formula, space group, method, magnetic moment per atom [μB per atom]
LiCa2AlAs2Se, P2/m, DFT (r2SCAN), 0.00